Calculated properties

Q: What does DFT-PBEsol give for substitutional carbon on the nitrogen site (CN) in a sheet of BN (sublattice concentration 1/16)?
A: The energy of substitution is 4.61 eV.

Q: What does DFT (LDA) give for substitutional iodine on the selenium site (ISe) (site 6 of 7) in triclinic Ta2W2Se7Te (P1) (sublattice concentration 1/14) (remark: doubtful: it includes the strain energy of another functional's geometry)?
A: The energy of substitution is -0.01 eV.

Task: estimate the PET-MAD-S 1.6 (machine-learned potential) result for substitutional zirconium on the niobium site (ZrNb) (site 1 of 3) in monoclinic HfTa2Nb3N6 (Pm) (sublattice concentration 1/6).
Answer: energy of substitution -1.33 eV

Q: What does PET-OMat-S (machine-learned potential) give for substitutional sulfur on the selenium site (S_Se) (3-fold site) in hexagonal Nb4VSe8 (P6_3/mmc) (sublattice concentration 1/16)?
A: The energy of substitution is -0.34 eV.

Task: estimate the DFT-PBEsol result for P substituting for S in NbSnS2 (P63/mmc) (1 in 16).
Answer: energy of substitution 1.45 eV

Task: estimate the DFT (LDA) result for substitutional silver on the lead site (AgPb) in hexagonal PbZnS2 (P6_3mc) (sublattice concentration 1/8) (remark: doubtful: it includes the strain energy of another functional's geometry).
Answer: energy of substitution 1.59 eV

Task: estimate the DFT (LDA) result for substitutional cadmium on the gallium site (CdGa) in rhombohedral GaBP2 (R3m) (sublattice concentration 1/7) (remark: doubtful: it includes the strain energy of another functional's geometry).
Answer: energy of substitution 1.43 eV

Task: estimate the MACE-MPA-0 (machine-learned potential) result for substitutional magnesium on the scandium site (MgSc) in rhombohedral ScGaAlInO6 (R3) (sublattice concentration 1/4).
Answer: energy of substitution 3.30 eV

Q: What does MACE-MPA-0 (machine-learned potential) give for substitutional sulfur on the nitrogen site (SN) in B1 ScN (sublattice concentration 1/16)?
A: The energy of substitution is 0.78 eV.

Q: What does DFT-PBEsol give for substitutional chlorine on the oxygen site (ClO) (next to 1 Sn and 1 Zr) in tetragonal Ba2ZrSnO6 (P4/mmm) (sublattice concentration 1/24)?
A: The energy of substitution is 4.30 eV.

Task: estimate the PET-OMat-S (machine-learned potential) result for substitutional niobium on the hafnium site (NbHf) (next to 6 C) in cubic Hf4C3N (Pm-3m) (sublattice concentration 1/16).
Answer: energy of substitution 0.95 eV

Task: estimate the MACE-MPA-0 (machine-learned potential) result for substitutional lead on the titanium site (PbTi) in tetragonal Ti2HfCN2 (I4/mmm) (sublattice concentration 1/10).
Answer: energy of substitution 6.74 eV